{"formula": "Ti5Nb5Mo2", "sg": "C2/m", "case": "Va_Ti⁰ (next to 6 Mo, 6 Nb and 2 Ti), 36-atom simulation cell", "xc": "HSE", "density of states within about 0.4 eV of the Fermi energy [states/eV per atom]": 1.046}
{"formula": "InScO3 (11-20) surface", "sg": "R3m", "case": "3.4 Å thick film", "xc": "HSE", "computed VBM–CBM gap [eV]": 3.57}
{"formula": "Nb5Co5RuPt", "sg": "Imm2", "xc": "GGA-PBEsol", "magnetization M [Bohr magnetons per atom]": 0.05}
{"formula": "RhAl3S6 (11-20) surface", "sg": "R-3", "case": "9.0 Å thick film", "xc": "HSE", "computed minimum direct band gap [eV]": 1.542}
{"formula": "ZrNb2Ti3Ge2Si", "sg": "Amm2", "xc": "DFT-LDA", "remark": "doubtful: it includes the strain energy of another functional's geometry", "excess enthalpy over a mechanical mixture of P-62m Zr3Ti3Ge2Si and P-62m Nb3Ti3Ge2Si [meV atom⁻¹]": -12.59}
{"formula": "NbMo3Se6Te2", "sg": "P1", "case": "Sb substituting for Se (site 1 of 6), 1 in 12", "xc": "OFR2", "remark": "doubtful: it includes the strain energy of another functional's geometry", "energy of substitution [eV]": 1.76}
{"formula": "3R-niobium diselenide", "xc": "vdW-DF2", "density of states within about 0.4 eV of the Fermi energy [states/eV per atom]": 0.768}
{"formula": "Ca4Ag2Ga", "sg": "R-3m", "xc": "DFT-LDA", "remark": "doubtful: it includes the strain energy of another functional's geometry", "ΔE_f [eV per atom]": -0.30}
{"formula": "Ti3TaAl4", "sg": "C2/m", "case": "Zn_Al (site 1 of 2), 1 out of 16", "xc": "GGA-PBEsol", "density of states within about 0.4 eV of the Fermi energy [states/eV per atom]": 0.773}
{"formula": "GaSn2Sb (110) surface", "sg": "I-42d", "case": "4.5 Å thick film", "xc": "MS-B86bl", "remark": "doubtful: it includes the strain energy of another functional's geometry", "γ_surf [J/m²]": 0.46}
{"formula": "Ba2CaPd3Bi4", "sg": "P-4m2", "case": "neutral Pd-on-Bi antisite (site 2 of 3), 30-atom cell, from the pure elements", "xc": "GGA-PBEsol", "formation enthalpy [eV]": 1.08}
{"formula": "Mg3Hf2ZrN6", "sg": "C2/m", "xc": "DFT-LDA", "remark": "doubtful: it includes the strain energy of another functional's geometry", "excess enthalpy over a mechanical mixture of R-3m MgHfN2 and R-3m MgZrN2 [meV atom⁻¹]": 0.309}
{"formula": "MgY2Sc", "case": "(110) surface slab, ~7 Å thick", "xc": "r²SCAN", "density of states within about 0.2 eV of the Fermi energy [states/eV per atom]": 1.844}
{"formula": "La2Pt3PdSn2 (11-20) surface", "sg": "P3m1", "case": "11.5 Å thick film", "xc": "r2SCAN+SOC", "remark": "doubtful: it includes the strain energy of another functional's geometry", "γ_surf [J/m²]": 1.12}
{"formula": "Sc4Co3Ga", "sg": "P4/mmm", "case": "Co_Ga⁰, supercell size: 32 atoms, reference: pure elements", "xc": "PET-OMat-S (machine-learned potential)", "formation enthalpy [eV]": 0.85}
{"formula": "TaPdCu4", "sg": "F-43m", "case": "neutral Pd vacancy, 24-atom cell", "xc": "r²SCAN", "mean outward displacement of first-shell atoms from the defect site [Å]": -0.012, "largest displacement magnitude among host-lattice atoms [Å]": 0.020}
{"formula": "Fe4Zn3", "case": "(001) surface slab, approx. thickness: 10 Å, orientation: {100} (parent cubic basis), substitution: Ag for outermost Zn", "xc": "SCAN+rVV10", "workfunction [eV]": 4.42}
{"formula": "Ga2Al2NP3 (010) surface", "sg": "Cm", "case": "7.3 Å thick film", "xc": "WC", "computed VBM–CBM gap [eV]": 1.58}
{"formula": "GeSi3C3Sn", "sg": "C2", "case": "Va_C⁰ (site 4 of 4), supercell size: 32 atoms, reference: pure elements", "xc": "PET-MAD-S 1.6 (machine-learned potential)", "formation enthalpy [eV]": 2.43}
{"formula": "Y3PtIn3Sn2", "case": "(10-10) surface slab, approximately 13 Å thick, indexed in the ordered unit cell, with Pb on the outermost Sn sites", "xc": "TM", "density of states within about 0.2 eV of the Fermi energy [states/eV per atom]": 0.336}
{"formula": "Ta3Nb5P8", "sg": "P1", "case": "Va_Nb⁰ (site 1 of 3), supercell size: 32 atoms, reference: pure elements", "xc": "GGA-PBEsol", "formation enthalpy [eV]": 4.90}
{"formula": "Co2NiPd", "sg": "Pmm2", "xc": "DFT-LDA", "density of states within about 0.4 eV of the Fermi energy [states/eV per atom]": 1.134, "spin polarization near the Fermi level [%]": -67.56, "maximum site-projected spin moment [Bohr magnetons]": 1.746, "μ_orb of the most magnetic element [Bohr magnetons]": 0.087}
{"formula": "SrCaNCl (11-20) surface", "sg": "R3m", "case": "7.5 Å thick film", "xc": "HISS", "electron affinity χ [eV]": 1.25}
{"formula": "Mo3Si4", "sg": "I4/mmm", "case": "neutral Si-on-Mo antisite (14-fold site), 35-atom cell", "xc": "HSE", "density of states within about 0.4 eV of the Fermi energy [states/eV per atom]": 0.200}